Simulation summary

DFT (r2SCAN) gives InAlO3 (R3m) a D_calc of 5.80 g/cm³, an energy relative to competing phases of 45 meV/atom and a cohesive energy of 5.44 eV per atom.

DFT (r2SCAN) gives HfZrN2 (P63/mmc, #194) a D_calc of 10.45 g/cm³, an energy relative to competing phases of 61 meV/atom, a cohesive energy of 7.32 eV per atom and a DOS at E_F of 0.15 per eV per atom.

DFT (r2SCAN) gives rhenium triiodide (R-3m, #166) a D_calc of 5.88 g/cm³, an energy relative to competing phases of 13 meV/atom and a cohesive energy of 2.88 eV per atom. Measurements on ReI3 (phase not stated) find a density of 6.37 g/cm³.

DFT (r2SCAN) gives LaTaO4 (Pbca) a D_calc of 7.76 g/cm³, an energy relative to competing phases of 21 meV/atom and a cohesive energy of 7.38 eV per atom.

DFT (r2SCAN) gives Ba3Sr2Co2N4 (P21/c, #14) a D_calc of 4.95 g/cm³, an energy relative to competing phases of 16 meV/atom and a cohesive energy of 4.10 eV per atom.

DFT (r2SCAN) gives BaGa2SiS6 (P1, #1) a D_calc of 3.55 g/cm³, an energy relative to competing phases of -13 meV/atom and a cohesive energy of 4.22 eV per atom. In experiments on BaGa2SiS6 (trigonal, R3), the density is 3.622 g/cm³ (calculated from lattice parameters, X-ray).

DFT (r2SCAN) predicts that Be2SiS4 (I-4, #82) has a D_calc of 2.44 g/cm³ and a cohesive energy of 4.40 eV per atom.

r2SCAN+U predicts that infinite-layer SrFeO2 has a D_calc of 5.25 g/cm³ and an energy relative to competing phases of 26 meV/atom.

DFT (PBEsol) gives Ta4C3 (P63/mmc, #194) a D_calc of 14.72 g/cm³, an energy relative to competing phases of 48 meV/atom and a DOS at E_F of 0.25 per eV per atom.

r2SCAN+rVV10 predicts that NiPtSe2Br2 (P-3m1, #164) has a D_calc of 6.88 g/cm³, an energy relative to competing phases of 9 meV/atom and a cohesive energy of 3.79 eV per atom.

DFT (r2SCAN) predicts that tungsten digermanide (I4/mmm, #139) has a D_calc of 12.10 g/cm³, an energy relative to competing phases of 129 meV/atom, a cohesive energy of 5.11 eV per atom and a DOS at E_F of 0.20 per eV per atom. In experiments on it, the density is 12.1 g/cm³ (MoSi2 type, X-ray density, Ge-rich limit of homogeneity range, X-ray powder diffraction).

r2SCAN+rVV10 predicts that InSnTe2 (R-3m, #166) has a D_calc of 6.62 g/cm³, an energy relative to competing phases of 40 meV/atom, a cohesive energy of 3.10 eV per atom and a DOS at E_F of 0.43 per eV per atom.

DFT (r2SCAN) predicts that boron nitride (F-43m, #216) has a D_calc of 3.50 g/cm³, an energy relative to competing phases of 73 meV/atom and a cohesive energy of 6.77 eV per atom. As measured, it has a density of 3.49 g/cm³ (cubic, polycrystal, compact pressed at 2440 C, no residual graphitic BN, water immersion) and a cohesive energy of 6.8 eV per atom (zincblende).

DFT (r2SCAN) gives ScNb2O2N3 (Cmcm) a D_calc of 4.87 g/cm³, an energy relative to competing phases of 32 meV/atom and a cohesive energy of 6.69 eV per atom.

DFT (r2SCAN) predicts that TbInF4 (Cm, #8) has a D_calc of 5.57 g/cm³.

DFT-LDA predicts that MgSi2B2 (P-3m1, #164) has a D_calc of 2.90 g/cm³, an energy relative to competing phases of 86 meV/atom and a DOS at E_F of 0.07 per eV per atom.